Computed values

Calculations on Al2 As6 B1 Ga3 (space group #156) (+1.6% biaxial strain parallel to (0001), zero out-of-plane strain) with PET-OMAD-S (machine-learned potential) yield a strain energy per atom of 5.644 meV per atom and an avg. in-plane stress (+ = tension) of 2.567 GPa.
Calculations on ordered Ga0.75Al0.25P0.25Sb0.75 (space group #8) (under biaxial strain of -1% in the (010) plane) with PET-OMat-S (machine-learned potential) yield a strain energy per atom of 1.960 meV per atom and an avg. in-plane stress (+ = tension) of -1.129 GPa.
With PBEsol, we obtain for Rb2PdAsP (space group P21/m) (-2.4% biaxial strain in the (001) plane) a strain energy per atom of 3.332 meV per atom and an avg. in-plane stress (+ = tension) of -0.808 GPa.
Calculations on Cl1 Hf1 S2 Tl1 (space group #11) (uniaxial [010] strain of -1.5%) with PET-OMAD-S (machine-learned potential) yield a strain energy per atom of 1.394 meV per atom and a tension-positive uniaxial stress of -1.181 GPa.
Calculations on Hf2GeS4Se2 (space group Cm) (-1.5% uniaxial strain along [010]) with SevenNet-0+D3(BJ) (machine-learned potential) yield a strain energy per atom of 1.468 meV per atom and a tension-positive uniaxial stress of -1.447 GPa.
With rVV10, we obtain for F2 O6 P2 Te1 (space group #147) (under biaxial strain of -1% in the (0001) plane) a strain energy per atom of 0.442 meV per atom and an avg. in-plane stress (+ = tension) of -0.495 GPa.
Calculations on HfSn2O6 (space group P-31m) (+1.2% uniaxial strain along [0001]) with r2SCAN yield a strain energy per atom of 0.889 meV per atom and a tension-positive uniaxial stress of 1.979 GPa.
With PET-OMAD-S (machine-learned potential), we obtain for rhombohedral GeTe (uniaxial [11-20] strain of +2%) a strain energy per atom of 1.831 meV per atom and a tension-positive uniaxial stress of 1.094 GPa.
With MACE-MPA-0 (machine-learned potential), we obtain for Al1 Fe1 O2 Sr6 (space group #225) (uniaxial [111] strain of -0.5%) a strain energy per atom of 0.164 meV per atom and a tension-positive uniaxial stress of -0.372 GPa.
With GFN1-xTB (tight binding), we obtain for tungstenite (WS2) (space group #194) (sheared by +2.25% between the [11-20] and [0001] axes) (remark: doubtful: it relaxed to a cell whose proportions differ from the given one's by over 8%) a strain energy per atom of 0.329 meV per atom and a τ of 0.265 GPa.
With LDA, we obtain for Cd1 Cu2 S2 Si1 Te2 (space group #5) (uniaxial [001] strain of +2%) a strain energy per atom of 1.435 meV per atom and a tension-positive uniaxial stress of 1.052 GPa.
Calculations on Al3 Ga2 In1 Sb6 (space group #156) (under biaxial strain of -1% in the (11-20) plane) with LDA yield a strain energy per atom of 2.072 meV per atom and an avg. in-plane stress (+ = tension) of -1.154 GPa.
With LDA, we obtain for Hg1 Se1 (space group #154) (uniaxial [1-100] strain of -1.5%) a strain energy per atom of 0.834 meV per atom and a tension-positive uniaxial stress of -0.628 GPa.
With WC, we obtain for Li1 Pt1 Sc1 Si1 (space group #216) (under biaxial strain of -1% in the (001) plane) a strain energy per atom of 1.626 meV per atom and an avg. in-plane stress (+ = tension) of -1.727 GPa.
With LDA, we obtain for Br3 Cs1 Pb1 (space group #140) (under biaxial strain of +1.6% in the (110) plane) a strain energy per atom of 3.134 meV per atom and an avg. in-plane stress (+ = tension) of 0.831 GPa.
With r2SCAN, we obtain for MgCdZnS3 (space group R3m) (+1% uniaxial strain along [11-20]) a strain energy per atom of 0.425 meV per atom and a tension-positive uniaxial stress of 0.601 GPa.
Calculations on sphalerite-type CdSe (uniaxial [110] strain of +1.5%) with optB86b-vdW yield a strain energy per atom of 0.774 meV per atom and a tension-positive uniaxial stress of 0.572 GPa.
Calculations on In1 S3 Si1 (space group #162) (+1% biaxial strain parallel to (0001), zero out-of-plane strain) with vdW-DF3-opt2 yield a strain energy per atom of 1.841 meV per atom and an avg. in-plane stress (+ = tension) of 1.481 GPa.
Calculations on PbO2 (space group I41/amd) (+1.5% biaxial strain in the (100) plane) with PET-MAD-S 1.6 (machine-learned potential) yield a strain energy per atom of 4.128 meV per atom and an avg. in-plane stress (+ = tension) of 2.744 GPa.
With r2SCAN, we obtain for ordered PbS0.8Te0.2 (space group #166) (under biaxial strain of +1% in the (11-20) plane) a strain energy per atom of 1.709 meV per atom and an avg. in-plane stress (+ = tension) of 0.958 GPa.
With PET-OMat-S (machine-learned potential), we obtain for L10 AuCu (space group #123) (uniaxial [110] strain of +2%) a strain energy per atom of 0.881 meV per atom and a tension-positive uniaxial stress of 0.885 GPa.
Calculations on ordered Ga0.5Al0.5P0.5Sb0.5 (space group #25) (+3% biaxial strain parallel to (010), zero out-of-plane strain) with PET-MAD-S 1.6 (machine-learned potential) yield a strain energy per atom of 19.06 meV per atom and an avg. in-plane stress (+ = tension) of 3.916 GPa.
Calculations on Ba4PBiO (space group I4mm) (+1.5% shear strain between [100] and [001]) with SevenNet-l3i5+D3(BJ) (machine-learned potential) yield a strain energy per atom of -1.201 meV per atom and a τ of -0.092 GPa.
With rigid-ion Morse (force field), we obtain for Ca1 O8 Zn7 (space group #156) (+2.25% biaxial strain parallel to (10-10), zero out-of-plane strain) a strain energy per atom of 10.20 meV per atom and an avg. in-plane stress (+ = tension) of 5.600 GPa.
With rVV10, we obtain for delta-GaSe (space group P63mc) (+1% uniaxial strain along [11-20]) a strain energy per atom of 0.609 meV per atom and a tension-positive uniaxial stress of 0.758 GPa.
Calculations on Be1 S2 Zn1 (space group #160) (under biaxial strain of +0.8% in the (0001) plane) with r²SCAN-L yield a strain energy per atom of 0.982 meV per atom and an avg. in-plane stress (+ = tension) of 1.373 GPa.
Calculations on Mo1 Pt4 (space group #87) (under biaxial strain of -1% in the (001) plane) with PET-OMat-S (machine-learned potential) yield a strain energy per atom of 2.906 meV per atom and an avg. in-plane stress (+ = tension) of -3.088 GPa.
With MACE-MPA-0 (machine-learned potential), we obtain for Al1 Fe2 Si1 (space group #123) (-3.6% biaxial strain parallel to (100), zero out-of-plane strain) a strain energy per atom of 55.23 meV per atom and an avg. in-plane stress (+ = tension) of -25.48 GPa.
Calculations on H6 Hf1 K2 (space group #189) (under biaxial strain of +1.5% in the (0001) plane) with rSCAN yield a strain energy per atom of 0.777 meV per atom and an avg. in-plane stress (+ = tension) of 1.371 GPa.
Calculations on Al1 As1 (sheared by +1.5% between the [001] and [110] axes) with LDA yield a strain energy per atom of 0.851 meV per atom and a τ of 0.800 GPa.
Calculations on ordered Ge0.75Si0.25 (space group #51) (under biaxial strain of +3% in the (010) plane) with LDA yield a strain energy per atom of 20.40 meV per atom and an avg. in-plane stress (+ = tension) of 4.866 GPa.
With PET-OMAD-S (machine-learned potential), we obtain for Cd1 Cu2 S1 Se1 Si1 Te2 (space group #8) (sheared by +1.2% between the [100] and [010] axes) a strain energy per atom of 0.172 meV per atom and a τ of 0.176 GPa.